{"formula": "orthorhombic ScGaAlN3", "sg": "Imm2", "case": "+2% biaxial strain in the (001) plane", "xc": "DFT-PBE", "lattice constant a [Å]": 3.087, "b-axis length [Å]": 4.475, "unit cell dimension c [Å]": 8.969, "crystal density [g/cc]": 4.923, "nearest-neighbor distance averaged over all atoms [Å]": 2.102, "min. Ga–1NN distance [Å]": 2.086}